DFT results

## strontium magnesium tetrafluoride (space group Cmc2_1)
DFT (PBE) results
unit cell dimension a: 3.975 Å
unit cell dimension b: 14.79 Å
c-axis lattice parameter: 5.696 Å
density: 3.727 g cm⁻³
⟨d_NN⟩: 2.076 Å
experimental value: SrMgF4 (Cmcm): density 3.9 g/cm³ (X-ray density, X-ray powder diffraction)

## Al3Ni2Y (space group P6/mmm), -3% biaxial strain in the (11-20) plane
DFT (PBEsol) results
unit cell dimension a: 8.791 Å
c-axis lattice parameter: 3.913 Å
density: 5.325 g cm⁻³
⟨d_NN⟩: 2.498 Å
minimum first-shell coordination distance d_min of Ni: 2.391 Å
longest Ni bond length in the first coordination shell: 2.497 Å
experimental value: unstrained Al3Ni2Y (HoNi2.6Ga2.4 type, P6/mmm): a = 9.02, c = 4.07 Å

## trihafnium tetranitride (space group I-43d)
r2SCAN meta-GGA results
unit cell dimension a: 7.534 Å
density: 9.189 g cm⁻³
⟨d_NN⟩: 2.047 Å
experimental value: Hf3N4 (cubic (c-Hf3N4), I-43d): density 13.06 g/cm³

## AlGa3InAs5 (space group Imm2), Imm2 order with 20% unlike pairs
DFT (PBEsol) results
unit cell dimension a: 4.062 Å
unit cell dimension b: 4.065 Å
c-axis lattice parameter: 28.81 Å
density: 5.066 g cm⁻³
⟨d_NN⟩: 2.476 Å

## CdGa2PbO6 (space group R-3), at 3 GPa
r2SCAN meta-GGA results
unit cell dimension a: 5.294 Å
c-axis lattice parameter: 16.05 Å
density: 7.097 g cm⁻³
⟨d_NN⟩: 1.996 Å
⟨d_NN⟩ (Cd site, 6-fold coordination): 2.303 Å

## PbBaPI (space group Pmm2)
DFT (PBE) results
unit cell dimension a: 4.391 Å
unit cell dimension b: 5.250 Å
c-axis lattice parameter: 8.490 Å
density: 4.263 g cm⁻³
⟨d_NN⟩: 2.994 Å

## SrMoN2 (space group P4/nmm), at 20 GPa
DFT (PBEsol) results
unit cell dimension a: 3.728 Å
c-axis lattice parameter: 7.572 Å
density: 6.676 g cm⁻³
⟨d_NN⟩: 2.016 Å
⟨d_NN⟩ (Mo site, 5-fold coordination): 1.981 Å

## Sn2GeSi5 (space group P-42m)
r2SCAN meta-GGA results
unit cell dimension a: 5.735 Å
c-axis lattice parameter: 5.781 Å
density: 3.935 g cm⁻³
⟨d_NN⟩: 2.445 Å

## Mn2IrBa3O9 (space group R3m)
DFT (PBEsol) results
unit cell dimension a: 5.623 Å
c-axis lattice parameter: 21.38 Å
density: 7.302 g cm⁻³
⟨d_NN⟩: 2.101 Å
minimum first-shell coordination distance d_min of Ba: 2.811 Å
longest Ba bond length in the first coordination shell: 3.540 Å

## GaAlNd2O6 (space group R-3), +3% biaxial strain in the (0001) plane
DFT (PBEsol) results
unit cell dimension a: 5.554 Å
c-axis lattice parameter: 12.72 Å
density: 7.057 g cm⁻³
⟨d_NN⟩: 2.023 Å
minimum first-shell coordination distance d_min of O: 1.925 Å
longest O bond length in the first coordination shell: 2.001 Å

## Ti3PtSi4 (space group Pm), +2% uniaxial strain along [001]
DFT (PBEsol) results
unit cell dimension a: 4.896 Å
unit cell dimension b: 3.689 Å
c-axis lattice parameter: 6.457 Å
density: 6.425 g cm⁻³
⟨d_NN⟩: 2.457 Å
minimum first-shell coordination distance d_min of Ti: 2.486 Å

## CsNa2NiF5 (space group P4/mbm)
PBE+U results
unit cell dimension a: 6.980 Å
c-axis lattice parameter: 5.969 Å

## CoW4Sc9 (space group P6_3/mmc)
DFT (PBE) results
unit cell dimension a: 8.850 Å
c-axis lattice parameter: 8.439 Å

## AlGa2In2As5 (space group R3m)
DFT (PBEsol) results
unit cell dimension a: 4.123 Å
c-axis lattice parameter: 50.66 Å
density: 5.147 g cm⁻³
⟨d_NN⟩: 2.486 Å
minimum first-shell coordination distance d_min of Al: 2.445 Å
longest Al bond length in the first coordination shell: 2.498 Å

## GaY3N4 (space group P3m1)
DFT (PBE) results
unit cell dimension a: 3.766 Å
c-axis lattice parameter: 10.82 Å
density: 4.903 g cm⁻³
⟨d_NN⟩: 2.162 Å
minimum first-shell coordination distance d_min of Ga: 1.934 Å
longest Ga bond length in the first coordination shell: 1.934 Å

## Ni3WLi2O8 (space group P6_3mc)
PBE+U results
unit cell dimension a: 5.875 Å
c-axis lattice parameter: 9.616 Å

## Sn2CGe (space group P6_3mc), +1% biaxial strain in the (0001) plane
DFT (PBEsol) results
unit cell dimension a: 3.937 Å
c-axis lattice parameter: 13.18 Å
density: 6.045 g cm⁻³
⟨d_NN⟩: 2.322 Å
minimum first-shell coordination distance d_min of C: 2.197 Å
longest C bond length in the first coordination shell: 2.351 Å

## In2Sc3N5 (space group R-3m), +1% uniaxial strain along [0001]
DFT (PBEsol) results
unit cell dimension a: 3.215 Å
c-axis lattice parameter: 39.57 Å
density: 6.109 g cm⁻³
⟨d_NN⟩: 2.266 Å
minimum first-shell coordination distance d_min of In: 2.311 Å
longest In bond length in the first coordination shell: 2.314 Å

## AuAgB2C2 (space group P-3m1), -1% biaxial strain in the (0001) plane
rev-vdW-DF2 results
unit cell dimension a: 2.729 Å
c-axis lattice parameter: 10.23 Å
density: 8.823 g cm⁻³
⟨d_NN⟩: 1.954 Å
minimum first-shell coordination distance d_min of Au: 2.729 Å
longest Au bond length in the first coordination shell: 2.729 Å

## AlCuLa2 (space group P4/mmm), -1% uniaxial strain along [001]
DFT (PBE) results
unit cell dimension a: 3.682 Å
c-axis lattice parameter: 7.654 Å
density: 5.895 g cm⁻³
⟨d_NN⟩: 3.211 Å
minimum first-shell coordination distance d_min of La: 3.191 Å
longest La bond length in the first coordination shell: 3.963 Å

## Bi4AsO4I (space group C2/m), -1.5% uniaxial strain along [001]
r2SCAN meta-GGA results
unit cell dimension a: 13.04 Å
unit cell dimension b: 3.933 Å
c-axis lattice parameter: 8.130 Å
density: 9.060 g cm⁻³
⟨d_NN⟩: 2.427 Å
minimum first-shell coordination distance d_min of Bi: 2.197 Å

## Ru2SrBaO6 (space group Amm2), -0.5% uniaxial strain along [001]
DFT (PBEsol) results
unit cell dimension a: 7.475 Å
unit cell dimension b: 3.249 Å
c-axis lattice parameter: 10.27 Å
density: 6.963 g cm⁻³
⟨d_NN⟩: 2.108 Å
minimum first-shell coordination distance d_min of Ru: 1.932 Å

## PtPdSi2 (space group P2_1/m), -1.5% uniaxial strain along [010]
DFT (PBEsol) results
unit cell dimension a: 5.575 Å
unit cell dimension b: 3.501 Å
c-axis lattice parameter: 6.017 Å
density: 10.11 g cm⁻³
⟨d_NN⟩: 2.428 Å
minimum first-shell coordination distance d_min of Pt: 2.434 Å

## ZnCdGe2O6 (space group R3)
r2SCAN meta-GGA results
unit cell dimension a: 5.062 Å
c-axis lattice parameter: 14.43 Å
density: 6.520 g cm⁻³
⟨d_NN⟩: 1.927 Å